Calculated properties

perturbation theory (PBEsol) predicts that SmAgSe2 in P3m1 (temperature: 300, carriers: holes, doping: 19) has an electronic permittivity, as AMSET was given it of 9.1.